DFT results

According to DFT (LDA), Sb substituting for Fe in FeSi in Pm-3m (1 in 16) has an electronic density of states near the Fermi level (within about 0.4 eV) of 0.675 states/eV per atom, a spin polarisation of the electronic states near the Fermi level of 8.94 %, a net magnetic moment of the simulation cell (spin only) of 1.444 Bohr magnetons and a largest local spin magnetic moment μ<sub>spin</sub> of 0.223 Bohr magnetons.
According to DFT (LDA), GaPd<sub>2</sub>BaSb in P4/nmm, No. 129 has an electronic density of states near the Fermi level (within about 0.2 eV) of 0.616 states/eV per atom.
According to DFT (PBEsol), Al<sub>5</sub>NiFe<sub>4</sub> (110) in P4/mmm, No. 123 (6.1 Å thick film) has an electronic density of states near the Fermi level (within about 0.2 eV) of 1.095 states/eV per atom and a largest local spin magnetic moment μ<sub>spin</sub> of 1.768 Bohr magnetons.
According to DFT (r2SCAN), Pd substituting for Ga in wurtzite GaP in P63mc (1 in 18) has a substitution energy E<sub>sub</sub> of 2.1 eV.
At the r2SCAN+rVV10 level, P substituting for C (P<sub>C</sub>) (site 4 of 4) in GeSi<sub>3</sub>C<sub>3</sub>Sn in C2, No. 5 (1 of 12 replaced) shows a substitution energy E<sub>sub</sub> of -0.5 eV.
At the AM05 level, a neutral Hf-on-Te antisite defect (Hf<sub>Te</sub>) in a sheet of Hf<sub>2</sub>SiAsTe<sub>2</sub> (54-atom supercell, referenced to the pure elements) (remark: doubtful: it includes the strain energy of another functional's geometry) shows a formation energy of 4.9 eV.
According to DFT (PBEsol), CuSbSF<sub>2</sub> in Cmcm, No. 63 has a calculated energy band gap of 1.8 eV.
At the mBEEF level, CuAu-I-type MnNi shows an electronic density of states near the Fermi level (within about 0.4 eV) of 0.489 states/eV per atom, a spin polarisation of the electronic states near the Fermi level of -37.12 % and a largest local spin magnetic moment μ<sub>spin</sub> of 3.825 Bohr magnetons.
At the HSE12s level, the (110) surface of Co2PdAl3 in P4/mmm (7.9 Å film) (remark: doubtful: it includes the strain energy of another functional's geometry) shows a surface formation energy of 0.3 J m-2.
According to DFT (PBEsol), PtCo<sub>4</sub> (110) in I4/m, No. 87 (8.0 Å thick film) has a workfunction of 4.3 eV.
At the DFT (r2SCAN) level, V<sub>2</sub>ScB<sub>6</sub> (10-10) in P6/mmm, No. 191 (18.1 Å thick film) shows a workfunction of 5.5 eV.
According to hybrid DFT (HSE06), ordered Rb<sub>2</sub>S<sub>0.5</sub>Se<sub>0.5</sub> (11-20) in R-3m, No. 166 (11.0 Å thick film) has a surface formation energy of 0.2 J m-2.
At the DFT (r2SCAN) level, Bi substituting for W (Bi<sub>W</sub>) (next to 5 S and 1 Te) in a sheet of ordered WS<sub>1.5</sub>Te<sub>0.5</sub> (1 of 12 replaced) shows a substitution energy E<sub>sub</sub> of 4.5 eV.
According to r2SCAN+D4, a two-dimensional crystal of Bi<sub>2</sub>Sb<sub>3</sub>GaTe<sub>9</sub> in Cm, No. 8 (thickness of 2 layers) (remark: doubtful) has an electron affinity χ of 4.8 eV.
According to DFT (PBEsol), Co substituting for Si (Co<sub>Si</sub>) (site 3 of 3) in ordered Si<sub>0.5</sub>Ge<sub>0.125</sub>Sn<sub>0.375</sub> in Pmm2, No. 25 (1 of 16 replaced) has a substitution energy E<sub>sub</sub> of 0.6 eV.
At the r2SCAN+SOC level, Hg substituting for Al (Hg<sub>Al</sub>) in AlPt<sub>2</sub>TiSr in I-4m2, No. 119 (1 of 5 replaced) shows an electronic density of states near the Fermi level (within about 0.4 eV) of 0.809 states/eV per atom.
At the DFT (PBEsol) level, a neutral H interstitial in Hg3Zn3S4Se2 in Pmm2 (24-atom cell, from the pure elements) shows a formation energy of 1.3 eV.
At the hybrid DFT (HSE06) level, Sb substituting for Se (Sb<sub>Se</sub>) (site 2 of 4) in Ge<sub>8</sub>S<sub>3</sub>Se<sub>4</sub>Te in Cm, No. 8 (1 of 12 replaced) (remark: doubtful: it includes the strain energy of another functional's geometry) shows a substitution energy E<sub>sub</sub> of 1.1 eV.
According to BLYP, a neutral missing Tl atom (v<sub>Tl</sub>) in Bi<sub>3</sub>TlCs<sub>4</sub> in Pmm2, No. 25 (32-atom supercell, referenced to the pure elements) (remark: doubtful: it includes the strain energy of another functional's geometry) has a formation energy of 0.8 eV.
According to MS0, Ge substituting for P (Ge<sub>P</sub>) (8-fold site) in Cd<sub>2</sub>Sr<sub>3</sub>P<sub>4</sub> in C2/m, No. 12 (1 of 16 replaced) (remark: doubtful: the moment doesn't fit the electron count, so bands are partly filled on this k-mesh) has a net magnetic moment of the simulation cell (spin only) of 0.559 Bohr magnetons and a largest local spin magnetic moment μ<sub>spin</sub> of 0.134 Bohr magnetons.
According to SCAN+rVV10, Si<sub>4</sub>C in C2/m, No. 12 has an electronic density of states near the Fermi level (within about 0.4 eV) of 0.115 states/eV per atom.
At the hybrid DFT (HSE06) level, a neutral missing Mg atom (v<sub>Mg</sub>) in Mg<sub>4</sub>BaGe<sub>3</sub> in P4/mmm, No. 123 (32-atom supercell, referenced to the pure elements) (remark: doubtful: it includes the strain energy of another functional's geometry) shows a formation energy of 1.6 eV.
At the PET-OMat-S (machine-learned potential) level, CoScBN in P4/nmm, No. 129 shows a bulk elastic modulus of 208 GPa.
At the hybrid DFT (HSE06) level, Cu<sub>2</sub>RhFe (100) in I-4m2, No. 119 (7.3 Å thick film) shows an electronic density of states near the Fermi level (within about 0.2 eV) of 0.259 states/eV per atom, a spin polarisation of the electronic states near the Fermi level of -32.01 % and a largest local spin magnetic moment μ<sub>spin</sub> of 3.582 Bohr magnetons.